DFT results

1. BeAgGaS₃ (P1̄), (100) face, 14.6-Å-thick slab: PBE ionization potential 6.2 eV
2. MgSnBi2 (R3m), neutral Bi vacancy (next to 3 Mg and 1 Sn), 28-atom cell, from the pure elements: PBE+D3(BJ) (remark: doubtful: it includes the strain energy of another functional's geometry) formation energy 0.7 eV
3. NbMoSe4, Ga substituting for Nb in a sheet, 25% Ga: PBE work function 5.4 eV
4. SrGaAl₂As (P3m1), Si atom occupying a Ga lattice site (Si_Ga), site fraction 1/6: r2SCAN substitution energy -0.2 eV
5. PbSnSSe (R3m), (112̄0) face, 8.5-Å-thick slab: HSE03 calculated smallest direct gap 1.553 eV
6. Ca₁₂Bi₂PSb₃O₃ (Fmm2): PBEsol density 4.333 g/cm³, mean distance to the nearest neighbour 2.631 Å, lattice constant a 6.536 Å, lattice constant b 19.56 Å, lattice constant c 16.11 Å, mean distance from Bi to its 9 nearest neighbours 3.273 Å
7. HfZr₂TiO₈ (I4̄), neutral vacancy on the O sublattice (V_O) (4-fold site), 24-site supercell, all Δμ = 0 relative to the elemental phases: r2SCAN (remark: doubtful: it includes the strain energy of another functional's geometry) formation energy 6.1 eV
8. TaTi₃Si₄ (Pmmm), Zr atom occupying a Ta lattice site (Zr_Ta), site fraction 1/4: PBE lattice constant a 3.635 Å, lattice constant b 4.380 Å, lattice constant c 7.592 Å, mean distance from the doped site to its 12 nearest neighbours 2.853 Å, change in volume per atom 0.846 %